Computed values

r2SCAN+rVV10 predicts that Cs2SbF5 [Cmcm] has an atomic volume of 20 Å³ per atom. r2SCAN gives Zr2NiCu [P21/m, monoclinic] a mass density of 7.44 g/cm³, an energy relative to competing phases of 15 meV atom⁻¹, an E_coh of 5.28 eV per atom and an electronic DOS g(E_F) of 0.60 per eV per atom.